Computed values

PET-OMat-S (machine-learned potential) gives Rb3AlH6 [Fm-3m] (remark: without LO-TO splitting) an ω$_{max}$(Γ) of 1513 cm^-1.

HSE gives cesium rubidium magnesium hydride (Cs$_2$RbMg$_3$H$_9$) [R$\bar{3}$m] (-3% uniaxial strain along [11-20]) (remark: without LO-TO splitting) an ω$_{max}$(Γ) of 1287 cm^-1.

r²SCAN gives the V-Mo compound V$_3$Mo$_5$ [P4/mmm] (-0.5% biaxial strain in the (001) plane) (remark: without LO-TO splitting) an ω$_{max}$(Γ) of 309 cm^-1.

PET-OMat-S (machine-learned potential) gives In$_2$AlAsSb$_2$ [P3m1] (remark: without LO-TO splitting) an ω$_{max}$(Γ) of 329 cm^-1.

PET-OMAD-S (machine-learned potential) predicts that indium gallium antimonide (In$_4$Ga$_3$Sb$_7$) [R3m] (remark: without LO-TO splitting) has an ω$_{max}$(Γ) of 207 cm^-1.

r²SCAN gives thortveitite-type Sc2Ge2O7 [C2/m] (+3% biaxial strain in the (100) plane) (remark: without LO-TO splitting) an ω$_{max}$(Γ) of 1009 cm^-1.

GGA-PBEsol predicts that scandium magnesium oxide (Sc$_3$MgO) [Pm$\bar{3}$m] (remark: without LO-TO splitting) has an ω$_{max}$(Γ) of 420 cm^-1.

GGA-PBEsol predicts that the Sc-Ti-Au compound ScTiAu$_2$ [P4/mmm] (remark: without LO-TO splitting) has an ω$_{max}$(Γ) of 244 cm^-1.

GFN1-xTB (tight binding) gives Ga$_4$P$_2$AsSb [P3m1] (+1% uniaxial strain along [1-100]) (remark: without LO-TO splitting) an ω$_{max}$(Γ) of 332 cm^-1.

PET-OMAD-S+D3(BJ) (machine-learned potential) gives GeHfO$_4$ [P2$_1$/c] (remark: without LO-TO splitting) an ω$_{max}$(Γ) of 800 cm^-1.

GGA-PBEsol predicts that RbMg$_4$P$_2$Bi [R$\bar{3}$m] (remark: without LO-TO splitting) has an ω$_{max}$(Γ) of 380 cm^-1.

GGA-PBEsol gives SbSO [I4/mmm] (+2% uniaxial strain along [110], other dimensions held) (remark: without LO-TO splitting) an ω$_{max}$(Γ) of 504 cm^-1.

PET-OMat-S (machine-learned potential) predicts that the Pt-Ag compound PtAg$_5$ [P$\bar{6}$2m] (remark: without LO-TO splitting) has an ω$_{max}$(Γ) of 165 cm^-1.

HSE gives Cd$_2$Be$_2$SSe$_3$ [P3m1] (remark: without LO-TO splitting) an ω$_{max}$(Γ) of 601 cm^-1.

SevenNet-0 (machine-learned potential) gives K3H2Br [P-3m1] (remark: without LO-TO splitting) an ω$_{max}$(Γ) of 604 cm^-1.

GGA-PBEsol gives anti-CdI2-type Ti2O [P-3m1] (+4.5% shear strain between [11-20] and [1-100]) (remark: without LO-TO splitting) an ω$_{max}$(Γ) of 520 cm^-1.

r²SCAN predicts that lead silicide (PbSi$_5$) [C2/m] (+1.2% biaxial strain in the (001) plane) (remark: without LO-TO splitting) has an ω$_{max}$(Γ) of 492 cm^-1.

vdW-DF gives sodium platinum oxide (Na$_2$PtO$_2$) [P$\bar{3}$m1] (remark: without LO-TO splitting) an ω$_{max}$(Γ) of 349 cm^-1.

GGA-PBEsol gives K$_4$AuBr$_2$Cl [P2/m] (on the lattice of Rb4AuBr2Cl) (remark: without LO-TO splitting) an ω$_{max}$(Γ) of 127 cm^-1.

r²SCAN gives radium yttrium bismuth oxide (Ra$_2$YBiO$_6$) [C2/m] (remark: doubtful; without LO-TO splitting) an ω$_{max}$(Γ) of 684 cm^-1.

MACE-MPA-0 (machine-learned potential) gives Mg$_2$Sn$_4$Se$_5$Te [P3m1] (remark: without LO-TO splitting) an ω$_{max}$(Γ) of 227 cm^-1.

rVV10 predicts that GeTe [R$\bar{3}$m] (remark: without LO-TO splitting) has an ω$_{max}$(Γ) of 194 cm^-1. In experiments on GeTe (rhombohedral, R3m), the highest zone-centre phonon is 122 cm⁻¹ (A1 mode, Raman).

GGA-PBEsol predicts that In$_4$As$_3$Sb [R3m] (-1.5% biaxial strain in the (0001) plane, other dimensions held) (remark: without LO-TO splitting) has an ω$_{max}$(Γ) of 221 cm^-1.

HSE predicts that sodium bismuth selenide (NaBiSe$_2$) [R$\bar{3}$m] (remark: without LO-TO splitting) has an ω$_{max}$(Γ) of 171 cm^-1.

GGA-PBEsol predicts that SrCaNCl [P$\bar{3}$m1] (remark: without LO-TO splitting) has an ω$_{max}$(Γ) of 480 cm^-1.

MACE-MPA-0 (machine-learned potential) gives the Hf-Nb-Rh-Zn compound Hf$_2$NbRh$_6$Zn$_3$ [Immm] (-1.5% uniaxial strain along [010]) (remark: without LO-TO splitting) an ω$_{max}$(Γ) of 205 cm^-1.

r²SCAN predicts that the Sr-Ca-Pt-Zn compound SrCaPt$_3$Zn [R3m] (+1.5% uniaxial strain along [1-100], other dimensions held) (remark: without LO-TO splitting) has an ω$_{max}$(Γ) of 211 cm^-1.

HSE gives the Y-Ni-Cu compound Y$_2$NiCu [Amm2] (remark: without LO-TO splitting) an ω$_{max}$(Γ) of 188 cm^-1.

HSE gives CsKRb$_2$Mg$_4$Bi$_4$ [I4mm] (remark: without LO-TO splitting) an ω$_{max}$(Γ) of 245 cm^-1.

r2SCAN+D3(BJ) predicts that yttrium aluminum selenide (YAlSe$_3$) [R3m] (remark: without LO-TO splitting) has an ω$_{max}$(Γ) of 326 cm^-1.

PET-OMat-S (machine-learned potential) gives the Mg-Ta-Pd compound Mg$_3$TaPd$_4$ [P4/mmm] (remark: without LO-TO splitting) an ω$_{max}$(Γ) of 283 cm^-1.

WC gives Li2RbSb [R-3m, no. 166] (remark: without LO-TO splitting) an ω$_{max}$(Γ) of 403 cm^-1.